RhPTe (No. 61); HSE06; calculated bandgap energy: 1.1 eV
thallium gallium aluminum telluride Tl$_2$GaAlTe$_4$ (No. 121); r²SCAN; total magnetic moment per atom: 0.0 μ_B/atom
Zn$_2$TiGeN$_4$ (No. 82), (001) face; r²SCAN (remark: may be polar); surface energy: 2.2 J/m^2
Sr3WO6 (Pnma), temperature: 300; r2SCAN+U; phonon thermal conductivity in the c direction at room temperature from the BTE with r2SCAN+U force constants: 1.36 W m-1 K-1